Computed values

1. the gas-phase reaction Nb(NtBu)(OH)3 → Nb(NtBu)(OH)2 + OH: CCSD(T)//PBE0-D3(BJ) (remark: not checked against measurements) BDE at 298 K 489.5 kJ mol⁻¹
2. gas-phase reaction Sc(iPr)Cl2 → ScCl2 + iPr: r2SCAN-D4//PBE0-D3(BJ) (remark: not checked against measurements) BDE at 298 K 245.7 kJ mol⁻¹
3. gas-phase reaction Te(OH)2 → Te(OH) + OH: ωB97M(2)//PBE0-D3(BJ) (remark: not checked against measurements) BDE at 298 K 289.8 kJ mol⁻¹
4. gas-phase reaction GeMe3(CH2Ph) → GeMe3 + CH2Ph: CCSD(T)//PBE0-D3(BJ) BDE at 298 K 295.0 kJ mol⁻¹
5. the gas-phase reaction WCl5(AsH3) → WCl5 + AsH3: ωB97M-V//PBE0-D3(BJ) (remark: this method missed its lab check; spin-orbit coupling is treated only roughly) BDE at 298 K 46.1 kJ mol⁻¹, G(products) − G(reactants) at 298 K and 1 bar 5 kJ mol⁻¹, G(products) − G(reactants) at 500 K and 1 bar -24 kJ mol⁻¹, G(products) − G(reactants) at 700 K and 1 bar -52 kJ mol⁻¹
6. gas-phase reaction GaHEt2 → GaEt2 + H: CCSD(T)//PBE0-D3(BJ) (remark: not checked against measurements) BDE at 298 K 338.7 kJ mol⁻¹
7. gas-phase reaction WO2Br2 → WO2Br + Br: r2SCAN-D4//PBE0-D3(BJ) BDE at 298 K 392.7 kJ mol⁻¹
8. gas-phase reaction MoOI4 → MoOI3 + I: PBE0-D3(BJ) BDE at 298 K 86.9 kJ mol⁻¹, ΔS(298 K, 1 bar) for the reaction 138 J/(mol K)
9. the gas-phase reaction SnMe3F → SnMe3 + F: CCSD(T)//PBE0-D3(BJ) BDE at 298 K 518.3 kJ mol⁻¹
10. gas-phase reaction SnMe3(CH2SiMe3) → SnMe3 + CH2SiMe3: r2SCAN-D4//PBE0-D3(BJ) BDE at 298 K 267.6 kJ mol⁻¹
11. the gas-phase reaction Ir(iPr-amd)(CO)2 → Ir(CO)2 + iPr-amd, iPr-amd: N,N'-diisopropylacetamidinato: ωB97M-V//PBE0-D3(BJ) (remark: not checked against measurements; unsure, as CCSD(T) disagrees; spin-orbit coupling is treated only roughly) BDE at 298 K 413.6 kJ mol⁻¹, G(products) − G(reactants) at 298 K and 1 bar 358 kJ mol⁻¹, G(products) − G(reactants) at 500 K and 1 bar 318 kJ mol⁻¹, G(products) − G(reactants) at 700 K and 1 bar 278 kJ mol⁻¹
12. gas-phase reaction AgCl(CO) → AgCl + CO: CCSD(T)//PBE0-D3(BJ) (remark: not checked against measurements) BDE at 298 K 107.5 kJ mol⁻¹
13. gas-phase reaction GeH3F → GeH2F + H: ωB97M-V//PBE0-D3(BJ) BDE at 298 K 349.1 kJ mol⁻¹, G(products) − G(reactants) at 298 K and 1 bar 311 kJ mol⁻¹, G(products) − G(reactants) at 500 K and 1 bar 285 kJ mol⁻¹, G(products) − G(reactants) at 700 K and 1 bar 258 kJ mol⁻¹
14. the gas-phase reaction Ru(dmamp)2 → Ru(dmamp) + dmamp, dmamp: 1-dimethylamino-2-methyl-2-propoxo: ωB97M-V//PBE0-D3(BJ) (remark: not checked against measurements; a ground state's spin is unsure) BDE at 298 K 507.2 kJ mol⁻¹, G(products) − G(reactants) at 298 K and 1 bar 438 kJ mol⁻¹, G(products) − G(reactants) at 500 K and 1 bar 389 kJ mol⁻¹, G(products) − G(reactants) at 700 K and 1 bar 341 kJ mol⁻¹
15. gas-phase reaction LaCp3(C2H4) → LaCp3 + C2H4: ωB97M(2)//PBE0-D3(BJ) (remark: not checked against measurements) BDE at 298 K 36.4 kJ mol⁻¹
16. the gas-phase reaction WCl3 → WCl2 + Cl: r2SCAN-D4//PBE0-D3(BJ) (remark: a ground state's spin is unsure) BDE at 298 K 435.8 kJ mol⁻¹
17. the gas-phase reaction SiH3(OCH2CF3) → SiH3 + OCH2CF3: ωB97M-V//PBE0-D3(BJ) (remark: not checked against measurements) BDE at 298 K 464.2 kJ mol⁻¹, G(products) − G(reactants) at 298 K and 1 bar 415 kJ mol⁻¹, G(products) − G(reactants) at 500 K and 1 bar 379 kJ mol⁻¹, G(products) − G(reactants) at 700 K and 1 bar 344 kJ mol⁻¹
18. gas-phase reaction SnF4 → SnF3 + F: ωB97M(2)//PBE0-D3(BJ) BDE at 298 K 446.4 kJ mol⁻¹
19. gas-phase reaction GaCl2I → GaClI + Cl: CCSD(T)//PBE0-D3(BJ) (remark: not checked against measurements) BDE at 298 K 394.1 kJ mol⁻¹
20. gas-phase reaction AlH3(NMe3) → AlH2(NMe3) + H: ωB97M-V//PBE0-D3(BJ) (remark: not checked against measurements) BDE at 298 K 380.9 kJ mol⁻¹, G(products) − G(reactants) at 298 K and 1 bar 343 kJ mol⁻¹, G(products) − G(reactants) at 500 K and 1 bar 317 kJ mol⁻¹, G(products) − G(reactants) at 700 K and 1 bar 291 kJ mol⁻¹
21. gas-phase reaction AsEt2 → AsEt + Et: r2SCAN-D4//PBE0-D3(BJ) BDE at 298 K 222.7 kJ mol⁻¹
22. gas-phase reaction InCl3(CO) → InCl3 + CO: ωB97M-V//PBE0-D3(BJ) (remark: this method missed its lab check) BDE at 298 K 31.6 kJ mol⁻¹, G(products) − G(reactants) at 298 K and 1 bar -5 kJ mol⁻¹, G(products) − G(reactants) at 500 K and 1 bar -32 kJ mol⁻¹, G(products) − G(reactants) at 700 K and 1 bar -58 kJ mol⁻¹
23. the gas-phase reaction BMe2(OiPr) → BMe2 + OiPr: ωB97M(2)//PBE0-D3(BJ) (remark: not checked against measurements) BDE at 298 K 581.4 kJ mol⁻¹
24. gas-phase reaction ReMe(CO)5 → Re(CO)5 + Me: ωB97M-V//PBE0-D3(BJ) BDE at 298 K 239.7 kJ mol⁻¹, G(products) − G(reactants) at 298 K and 1 bar 194 kJ mol⁻¹, G(products) − G(reactants) at 500 K and 1 bar 160 kJ mol⁻¹, G(products) − G(reactants) at 700 K and 1 bar 127 kJ mol⁻¹
25. gas-phase reaction Ti(MeCp)(NEtMe)3 → Ti(MeCp)(NEtMe)2 + NEtMe: r2SCAN-D4//PBE0-D3(BJ) (remark: not checked against measurements) BDE at 298 K 272.2 kJ mol⁻¹
26. the gas-phase reaction WCl5Br → WCl5 + Br: ωB97M(2)//PBE0-D3(BJ) (remark: spin-orbit coupling is treated only roughly) BDE at 298 K 143.0 kJ mol⁻¹
27. gas-phase reaction Co(acac)(CO)2 → Co(acac)(CO) + CO, acac: acetylacetonato: CCSD(T)//PBE0-D3(BJ) (remark: a ground state's spin is unsure; the program warned about an electronic state) BDE at 298 K 90.3 kJ mol⁻¹
28. gas-phase reaction BiH2(OH) → BiH2 + OH: PBE0-D3(BJ) (remark: not checked against measurements) BDE at 298 K 272.1 kJ mol⁻¹, ΔS(298 K, 1 bar) for the reaction 141 J/(mol K)
29. gas-phase reaction BH3(NMe3) → BH3 + NMe3: ωB97M(2)//PBE0-D3(BJ) (remark: this method missed its lab check) BDE at 298 K 158.7 kJ mol⁻¹
30. gas-phase reaction Hf(NMe2)4(OMe2) → Hf(NMe2)4 + Me2O: ωB97M(2)//PBE0-D3(BJ) (remark: not checked against measurements) BDE at 298 K 45.6 kJ mol⁻¹
31. the gas-phase reaction ZrCl3(NHtBu) → ZrCl3 + NHtBu: CCSD(T)//PBE0-D3(BJ) (remark: not checked against measurements) BDE at 298 K 409.6 kJ mol⁻¹
32. gas-phase reaction BH2Me → BH2 + Me: r2SCAN-D4//PBE0-D3(BJ) (remark: not checked against measurements) BDE at 298 K 415.6 kJ mol⁻¹